Calculated properties

At the DFT-r2SCAN level, N on the O site (N_O) in cubic InBa3O [Pm-3m] (25% N substitution) shows an a-axis length of 5.523 Å, a mean dopant-site bond length (CN = 6) of 2.721 Å and a volume change per atom of 1.038 %.
According to DFT-r2SCAN, hexagonal AlCrHfC [P-6m2] has an a-axis length of 3.107 Å and a lattice parameter c of 13.59 Å.
According to DFT-r2SCAN, Hg substituting for Na in NaHF2 [Pnnm] (1 in 8) has an a-axis length of 4.729 Å, a length of lattice vector b of 5.582 Å, a lattice parameter c of 3.426 Å, a mean dopant-site bond length (CN = 6) of 2.607 Å and a volume change per atom of 5.420 %.
According to DFT-r2SCAN, Si on the Ge site (Si_Ge) in α-ThSi2-type lanthanum digermanide (1 out of 20) has an a-axis length of 4.317 Å, a lattice parameter c of 15.46 Å, a mean dopant-site bond length (CN = 3) of 2.452 Å and a volume change per atom of -0.467 %.
At the DFT-r2SCAN level, Ga on the Pt site (Ga_Pt) (next to 3 Cu and 9 Pt) in hexagonal CuPd2Pt6 [P-6m2] (16.7% Ga substitution) shows an a-axis length of 2.746 Å, a lattice parameter c of 20.56 Å, a mean dopant-site bond length (CN = 12) of 2.656 Å and a volume change per atom of -0.708 %.
According to DFT-r2SCAN, S substituting for As (6-fold site) in BaSrCdAs2 [Cmc21] (1 in 12) has an a-axis length of 4.563 Å, a length of lattice vector b of 17.57 Å, a lattice parameter c of 7.638 Å, a mean dopant-site bond length (CN = 6) of 3.063 Å and a volume change per atom of -0.086 %.
According to DFT-r2SCAN, orthorhombic InSc2YN4 [Imma] has an a-axis length of 6.551 Å, a length of lattice vector b of 6.593 Å, a lattice parameter c of 9.317 Å, a crystallographic density D_x of 5.771 g/cm³, an average nearest-neighbor distance ⟨d_NN⟩ of 2.294 Å and a shortest interatomic distance of 2.261 Å.
At the r2SCAN+rVV10 level, Sb on the Te site (Sb_Te) in trigonal MoNbSe3Te [P-3m1] (1 out of 6) shows an a-axis length of 3.406 Å, a lattice parameter c of 26.83 Å, a mean dopant-site bond length (CN = 3) of 2.952 Å and a volume change per atom of -1.027 %.